HSE run on Ni2AgSn4 (space group C2/m) finished: volume = 19.7 Å³ per atom